Calculated properties

Calculations on subsurface N_i beneath Ni/Si-terminated NiSi(111) (axes b < a < c, the most weakly bound atom of an adsorbed layer of 10.4 N atoms/nm² (8 per cell), with the others left on the surface, most stable site up to 2.15 Å deep) with rev-vdW-DF2 (remark: this method missed its lab check on pure metals; a whole plane shifted sideways, so it may depend on the slab's size; metastable, as a structure with a displaced host atom lies lower) yield an energy relative to adsorbed N of 0.34 eV.